Within DFT-r2SCAN, the bound Cl–vacancy pair, with the vacancy on the P site, in molybdenum phosphide [P-6m2, #187] (Cl coordinated by 6 Mo and 2 P) is found to have a d_min(Cl-Mo) of 2.50 angstrom, a d_min(Cl-P) of 3.16 angstrom and an off-centre distance of chlorine from the closest ideal phosphorus site (vacated) of 0.00 angstrom. initially bare (110)-oriented rutile SnO₂ after a surface uptake of 4.7 × 10¹⁴ HBr/cm² (1.29 nm² surface cell) was studied in r²SCAN+rVV10 (remark: from a provisional projection; sensitive to the slab's thickness), where its H-O ICOHP (avg.), added H attached to 1 O equals -8.84 eV and its avg. H-O bond order from ICOBI, added H on 1 O equals 0.72. Within transition-state theory on r²SCAN+rVV10, single Br atom on free-standing graphene, V6 pore, 6 rim C–H terminations (one H per rim atom) (remark: not checked against measurements; the atom probably desorbs more easily than it passes; rough, by a factor of ten or more; no tunnelling) is found to have a log10 of the hopping rate in 1/s over the barrier through the sheet, from the landing position at 25 °C of -30.3, a log10 ν₀ for crossing through the sheet from the landing site, 25 °C (ν₀ in s⁻¹) of 11.5, a log10 of the hopping rate in 1/s over the barrier through the sheet, from the landing position at 400 °C of -7.0 and a log10 ν₀ for crossing through the sheet from the landing site, 400 °C (ν₀ in s⁻¹) of 11.5. the elementary step N₂* → 2N* on Mo(321) in the presence of 12.6 NH* per nm² (surface cell area 1.11 nm²) was studied in harmonic transition-state theory on r²SCAN+rVV10//rev-vdW-DF2 (remark: the same calculation in rev-vdW-DF2 missed its lab check on clean surfaces' barriers; the barrier may be too high, as the path starts above the reactants' lowest state; the layer rearranges into a higher form than its reference, and a lower one may exist; any barrier to entering the layer is left out), where its log10 of the reactive sticking probability at 300 °C, assuming no blocking by the layer equals -4.8. Within rev-vdW-DF2, the reaction Rh(EtCp)(cod)* → Rh(cod)* + (EtCp)* on Rh(211) precovered with 7.9 NH per nm² (1.78 nm² cell, cod: 1,5-cyclooctadiene) (remark: this method missed its lab check on clean surfaces' barriers; any barrier to entering the layer is left out; only an estimate, as no saddle converged) is found to have an ETS − E(gas-phase reactant) of 0.12 eV. Within one-shot HSE06 on r²SCAN+rVV10 orbitals and geometries, an unsupported (10-10) film of hexagonal (P-3m1) La₂O₃, 4 cation layers thick (planes indexed in a 3.9 × 3.9 × 6.1 Å lattice, (2×1) surface mesh, loading of 5 H₂O/48 Å² on each face) (remark: not checked against measurements; sensitive to the arrangement of H; the k-mesh can miss a band edge) is found to have an average bulk-based EA of the two surfaces of 0.80 eV. O diffusion along the coherent interface of Ir(111) with Ru(0001) (matched at 1:1 surface cells, rotated by 0°, Ru strained by 0.5% and 0.5%) was studied in RPBE (remark: the same calculation in r2SCAN missed its lab check; an idealized interface), where its interstitial O migration energy along [-101] equals 1.25 eV and its interstitial O migration energy along [1-21] equals 1.25 eV. Within DFT-PBEsol, polar orthorhombic (Pca21) Hf0.5Zr0.5O2 with Ga on 6.25% of the cation sites and P on 6.25% of the cation sites (stress-free, one quasi-random Hf14Zr14Ga2P2O64 cell, single domain, axis 1 the long one and 3 along the polarization as counted from fluorite) (remark: not checked against measurements) is found to have an e31 piezoelectric coefficient of -1.35 C/m2, an e32 piezoelectric coefficient of -1.36 C/m2, an e15 piezoelectric coefficient of -0.12 C/m2 and an e24 piezoelectric coefficient of 0.71 C/m2. Within DD-PBE0 on HSE06 geometries, Mn_Si in 3C-silicon carbide [F-43m, #216] (3C polytype, charge state 0, S = 3/2, approximately Cs symmetry) is found to have a N↑ − N↓ summed over all C atoms of -0.31 electrons, a N↑ − N↓ summed over all Mn atoms of 3.11 electrons and a N↑ − N↓ summed over all Si atoms of 0.20 electrons. Within harmonic transition-state theory on r²SCAN+rVV10//rev-vdW-DF2, the reaction Hf(N(CH3)2)(NH2)(Cp)* → Hf(N(CH3)2)(Cp)* + NH2* on Hf/N-terminated HfN(100) (remark: the same calculation in rev-vdW-DF2 missed its lab check on barriers) is found to have a log10 kf(200 °C) in s⁻¹ of 1.5, a log10 kf(300 °C) in s⁻¹ of 3.6, a log10 kf(400 °C) in s⁻¹ of 5.1 and a log10 of the reverse rate constant in s⁻¹ at 300 °C, per site at unit coverages of 7.1. Within rev-vdW-DF2, the reaction Pt(CH3)3(Cp)* → Pt(cyclo[CCHCHCHCH])(CH3)3* + H* on Si-terminated PtSi(011) (axes b < a < c) precovered with 2.5 H per nm² (surface cell area 1.58 nm²) is found to have a r(C···H) of the scissile bond in the transition structure of 1.49 angstrom, a TS imaginary mode frequency with a frozen slab (absolute value) of 1109 cm^-1, a Q_ads^TS (Bader, net) of -0.28 e and a zero-point vibrational energy correction to the forward reaction barrier of -0.17 eV. Re on Al's site in InAl7N8 [Cm] (an ordered alloy, on the 4b site with 4 N neighbours at a mean 1.90 Å) was studied in r²SCAN with HSE06 band edges (remark: a charge may not be stable), where its highest thermodynamically stable charge state equals 4 e. Within PBEsol on HSE06 geometries, the Hf_Si–B_Si center in α-quartz silica [P3₂21, #154] (charge 0, spin 1/2, about C1 symmetry, nucleus: Hf with 4 O at 1.90 to 2.03 Å, part of the defect, 2.03 Å from the atom with the most spin) is found to have a spin density integrated over the atom's Voronoi cell of 0.006 electrons. Within RPBE//rev-vdW-DF2, the dissociation of adsorbed Al(CH3)2Cp into adsorbed Al(CH3)Cp and adsorbed CH₃ on Al/Ru-terminated RuAl(110) (remark: this method puts whole depositions too far uphill; an adsorbate's ring lies on the surface, and has nearly left its metal) is found to have a reaction energy with each species adsorbed separately of -0.14 eV. Within DFT-HSE06, Mg hopping between interstitial positions in hexagonal germanium dioxide (path: the lowest for long-range travel along one line, charge +2) (remark: a rival form or path lies close; not checked against measurements) is found to have a migration volume (positive if pressure raises the barrier) of 4.6 Å^3, a ∂Em/∂ε_biax in the (001) plane, tensile strain positive of -47 meV/%, a lower limit over orientations of the slope of hopping barrier versus tensile strain, uniaxial loading along [100] of -34 meV/% and an upper limit over orientations of the slope of hopping barrier versus tensile strain, uniaxial loading along [100] of 16 meV/%. Within PBEsol on HSE06 geometries, W_Hf in ferroelectric orthorhombic hafnium oxide (charge -1, spin 3/2, about C1 symmetry, nucleus: Hf with 7 O at 2.04 to 2.23 Å, 3.41 Å from the atom with the most spin) (remark: hardly checked against measurements for such a metal; the electron may be partly the host's own; the isotropic part lacks core polarization) is found to have an A_iso(¹⁷⁷Hf) of 5.35 MHz and an axial part (A∥ − A_iso)/2 of the ¹⁷⁷Hf hyperfine tensor of 0.19 MHz. the gas-phase protolysis Ru(C2H5)Cp(CO)2 + CH3SH → Ru(CH3S)Cp(CO)2 + C2H6 was studied in PW6B95-D3(BJ)//ωB97X-D3(BJ) (remark: the same calculation in ωB97M-V missed its lab check on transition metals' reaction enthalpies), where its enthalpy of reaction at 298 K equals -85.6 kJ/mol. Within RPBE ΔSCF on r²SCAN+rVV10 geometries, a Ru atom (bonded to 6 C, and to 4 Ir of the surface) of intact adsorbed RuCp2 on clean Ir(111) surface (surface coverage 0.98 nm⁻²) (remark: not checked against measurements; partly dissociated, with a bond stretched by over 18%; at best metastable, as a reacted form is lower; less sure for a transition metal in a compound) is found to have a core-level Ru 3d5/2 binding-energy shift (relative to Ru bonded to 10 C in gaseous RuCp2, after adding the adsorbate-free surface's work function) of -0.41 eV. Within HSE06 on r²SCAN+rVV10 geometries, antipolar orthorhombic Pbca ZrO₂ with a cerium cation fraction of 6.25% (epitaxially strained to the (111) plane of the polar phase at +1% biaxial strain, in its own lowest-energy orientation, single Zr₃₀Ce₂O₆₄ SQS) (remark: not checked against measurements) is found to have a computed bandgap (counting any defect levels) of 4.0 eV. The Si_Hf–N_O center in zircon-type hafnium silicate (minimum-energy configuration at every charge state) was studied in DFT-r2SCAN (remark: the supercell may bias an open shell's anisotropy; not checked against measurements), where its strain derivative of the formation energy in charge state 0 under tensile biaxial strain in the (001) plane equals 408 meV/%, its rate of change of the formation energy with uniaxial-stress tensile strain along [100], q = 0, lowest value over orientations equals 167 meV/% and its highest slope of formation energy vs. tensile strain among defect orientations, uniaxial stress along [100], charge 0 equals 220 meV/%. The W recoil in tungsten disulfide (2H phase, S coordination 6, 150 atoms, 0 K, r2SCAN+rVV10 a and c, recoil ~3° from the direction opposite one bond, 42° from the nearest bond, polar angle 47° from c, impact parameter 1.3 Å relative to the S atom 3.8 Å ahead, one trajectory, recoil energy 20.6 eV) was studied in PBEsol on r²SCAN geometries (remark: not checked against measurements), where its maximum potential energy along the trajectory relative to the perfect crystal equals 14.88 eV. Within transition-state theory with Eckart tunneling on r²SCAN-D4//ωB97X-D3(BJ), the gas-phase conversion of SiBr₃NH₂ to SiBr₂(NH₂)₂ via protonolysis by NH₃ with release of HBr (remark: the same calculation in ωB97M-V missed its lab check on rates) is found to have a log10 k at 100 °C (high-pressure limit, k in cm³ molecule⁻¹ s⁻¹) of -16.3, a log10 k at 200 °C (high-pressure limit, k in cm³ molecule⁻¹ s⁻¹) of -15.9, a log10 k at 300 °C (high-pressure limit, k in cm³ molecule⁻¹ s⁻¹) of -15.6 and a log10 k at 400 °C (high-pressure limit, k in cm³ molecule⁻¹ s⁻¹) of -15.4. the Ni-terminated Ni₂Si(100) surface (δ phase, cell edges b < a < c) exposed in turn to Ni(CO)₄, SiH₄ and H₂ during thermal ALD of Ni₂Si (doses: 10 Pa for 2 s then 100 Pa for 10 s then 100 Pa for 10 s, with 5 s purges) was studied in a mean-field microkinetic model on rev-vdW-DF2 (worse than guessing on published processes) (remark: this model missed its lab check; growth from the precursor alone may be false; the model has no sink for the precursor's carbon, so any that stays limits growth; saturation is unsure, as dense layers rebuild the surface; unlimited, CVD-like growth from an endless supply of gas, off the film's composition, with solid C favoured), where its net Ni gain per ALD cycle at a substrate temperature of 200 °C equals 51000 atoms/nm² and its net Si gain per ALD cycle at a substrate temperature of 200 °C equals 100000 atoms/nm². The O_N–Ge_Al center in w-aluminum nitride (-1 charge state, S = 1/2, symmetry close to C1) was studied in DFT-HSE06 (remark: this charge is never the stable one), where its N↑ − N↓ summed over all Al atoms equals 0.30 electrons, its N↑ − N↓ summed over all Ge atoms equals 0.34 electrons, its N↑ − N↓ summed over all N atoms equals 0.33 electrons and its N↑ − N↓ summed over all O atoms equals 0.02 electrons. atomic B on the ferromagnetic Ni(111) surface (B at its most stable site, 2.1 atoms/nm²) was studied in RPBE on rescaled rev-vdW-DF2 geometries (remark: the same calculation in rev-vdW-DF2 missed its lab check on pure metals), where its ΔE_B = E(B*) + (3/2) E(H₂, gas) − E(*) − E(BH₃, gas) equals -0.26 eV. the TaC(100)-supported Re_2 cluster (bare support) (most stable isomer not lying flat on the surface) was studied in r²SCAN+rVV10, where its d_min(Re-Re) in the cluster equals 2.25 angstrom, its min. distance to a surface carbon atom equals 2.20 angstrom, its net Bader charge of the cluster equals 0.04 e, its net Hirshfeld spin moment of the cluster equals 2.0 Bohr magnetons and its E_adh (vs. isolated cluster at its as-adsorbed geometry, positive if bound) equals 4.65 eV. Within DFT-r2SCAN, interstitial hydrogen in amorphous indium tin zinc oxide (In:Sn:Zn = 1:1:1) (average for O sites with 3 Sn nearest neighbors) (remark: a learned potential made the glass; not checked against measurements) is found to have an energy offset from the mean O site, q = +1 of 0.25 eV. Sc(Me-amd)3 adsorbed on Al/Sc-terminated Al3Sc(111) precovered with 6.9 H per nm² (2.03 nm² cell, Me-amd: N,N'-dimethylacetamidinate) was studied in RPBE//rev-vdW-DF2 (remark: the same calculation in rev-vdW-DF2 missed its lab check on clean surfaces; the search may have missed a lower arrangement of the layer; it binds differently on the clean surface), where its change in E_ads with respect to the pristine surface (positive = less strongly bound) equals 0.85 eV. a bilayer of MoSiGeN4 (N-Si-N-Mo-N-Ge-N from the bottom) on WSi2N4 in AbBcBbA CaAbAaC stacking (sites labeled bottom to top, uppercase for anions and lowercase for cations, strained to the same lattice parameter) was studied in DFT (LDA) (remark: not checked against measurements), where its total energy relative to AbBcBbA BcCaCcB stacking equals 0.10 meV per unit cell, its interlayer gap Δz between the interfacial atomic planes equals 2.992 angstrom, its dipole potential step (upper vacuum relative to lower vacuum) equals -716.4 mV, its wavenumber of the rigid-layer shear mode equals 15.2 cm^-1 and its interlayer breathing frequency ωLB in the rigid-layer model equals 24.6 cm^-1. Within DFT-r2SCAN, interstitially incorporated Pt in amorphous Ti₃₅Al₁₅N₅₀ (largest-void insertion with ionic relaxation, mean of the per-site values) (remark: not checked against measurements; a learned potential made the glass; the glass settled further at some sites) is found to have an E_sol (ref. bulk Pt) of 0.06 eV. Within r²SCAN-D4//ωB97X-D3(BJ), gaseous MnCp(CO)(NH3) (name: ammine(carbonyl)(cyclopentadienyl)manganese) (remark: not checked against measurements) is found to have a VDE (anion optimizes to a loose complex of fragments) of 1.35 eV. the CH₃ adsorbate on Ru(0001) with an existing adlayer of 1.9 C5H4Me per nm² (surface cell area 1.59 nm²) was studied in optB88-vdW//rev-vdW-DF2 (remark: the same calculation in rev-vdW-DF2 missed its lab check on clean surfaces), where its adsorption energy (negative values indicate binding) equals -2.20 eV.